Calculated properties

an unsupported (011) nanosheet comprising 8 cationic layers of antipolar Pbca-Hf<sub>0.5</sub>Zr<sub>0.5</sub>O<sub>2</sub> (10.0 x 5.2 x 5.1 Å reference cell for hkl, interleaved Hf and Zr planes, top and bottom surfaces each with 6 H<sub>2</sub>O adsorbed per 73 Å² cell) was studied in one-shot HSE06 on r2SCAN+rVV10 orbitals and geometries (remark: not checked against measurements; some molecules are loosely bound and turn easily; sensitive to the arrangement of H; the k-mesh can miss a band edge), where its electron affinity (E<sub>vac</sub> − bulk E<sub>C</sub>), higher-E<sub>vac</sub> face equals 1.20 eV and its electron affinity χ of the lower-E<sub>vac</sub> face, referenced to the bulk conduction band minimum equals 1.08 eV. a freestanding (0001)-oriented film of wurtzite ZnO (P63mc, 10 cation layers thick) (2×2 periodicity, ion pairs adsorbed at 2 per 36 Å², OH⁻ on the positive side and H⁺ on the negative side) was studied in r2SCAN+rVV10 (remark: not checked against measurements; sensitive to the arrangement of H; the k-mesh can miss a band edge), where its χ (bulk CBM, P⁺ surface) equals 3.36 eV and its χ (bulk CBM, P⁻ surface) equals 3.43 eV. Within one-shot HSE06 on r2SCAN+rVV10 orbitals and geometries, a free-standing (01-11) film of 6 cation layers cut from hexagonal (P-3m1) La2O3 (indexed on a 3.9 × 3.9 × 6.1 Å cell, at +2% biaxial strain, bare) (remark: not checked against measurements; the k-mesh can miss a band edge) is found to have an E<sub>ea</sub> relative to the bulk conduction-band edge (mean of both sides) of 0.36 eV. a freestanding HfO<sub>2</sub> membrane with (001) faces and 2 cation layers, derived from the tetragonal P42/nmc polymorph (indexed with a = 3.6 Å, b = 3.6 Å, c = 5.2 Å, coverage of 2 H<sub>2</sub>O per 25 Å² on each surface) was studied in HSE06 on r2SCAN+rVV10 geometries (remark: not checked against measurements; it may have no barrier to the lower form; sensitive to the arrangement of H; only metastable; the k-mesh can miss a band edge), where its electron affinity (E<sub>vac</sub> − bulk E<sub>C</sub>), higher-E<sub>vac</sub> face equals 0.34 eV and its electron affinity χ of the lower-E<sub>vac</sub> face, referenced to the bulk conduction band minimum equals -0.17 eV. a self-supporting (100)-cut sheet of tetragonal anatase (I41/amd) TiO<sub>2</sub> made up of 8 layers of cations (2×1 cell, 2 × (3 O replaced by 2 N) on each face per 72 Å² cell) was studied in one-shot HSE06 on r2SCAN+rVV10 orbitals and geometries (remark: not checked against measurements; one-shot gaps come out too wide in this compound; the k-mesh can miss a band edge), where its E<sub>ea</sub> relative to the bulk conduction-band edge (mean of both sides) equals 3.40 eV.